Calculations on the (110) surface of GaCuAuSc in F-43m (8.9 Å thin film) with PBEsol yield an E_vac − EF of 4.16 eV.
Calculations on the (11-20) surface of Nb2Ta2CN in P3m1 (9.3 Å thin film) with r2SCAN yield an E_vac − EF of 3.50 eV.
With PBEsol, we obtain for the (010) surface of Co2RhSc3Ge3 in Amm2 (5.5 Å thin film) an E_vac − EF of 3.65 eV.
With LDA, we obtain for the (100) surface of PdBaSiGe2 in I4mm (6.8 Å thin film) an E_vac − EF of 3.88 eV.
Calculations on the (010) surface of double perovskite MnCoY2O6 (11.1 Å thin film) with PBEsol yield an E_vac − EF of 4.80 eV.
Calculations on the (10-10) surface of MoTa5 in P-3m1 (8.0 Å thin film) with HSE06 yield an E_vac − EF of 3.76 eV.
With PBEsol, we obtain for the (10-11) surface of Au6CuSn12 in R-3 (7.7 Å film) an E_vac − EF of 4.24 eV.
Calculations on the (101) surface of PtMo4Ta5 in P4/mmm (9.5 Å thin film) with PBEsol yield an E_vac − EF of 3.78 eV.